crystal; symmetry; method; remark; result
LiCuAl2Te4; I-4; r2SCAN+rVV10; -; "shear modulus μ 20 GPa; tensile modulus 52 GPa"
Ga3Br5; C2/m; r2SCAN+rVV10; -; mean atomic volume 31.7 Å³/atom
ZrTiMn4; P63mc; PBEsol; the magnetic order is undecided; "maximum magnetic moment on an individual atom 0.40 Bohr magnetons; magnetisation μ0M 0.00 T; abs((N_↑ − N_↓)/(N_↑ + N_↓)) at EF 0.00 %; energy gain of the FM state over the most stable alternative spin configuration -1 meV per magnetic atom"
NaMnFeO3; P1; r2SCAN+U; -; density 3.76 g cm⁻³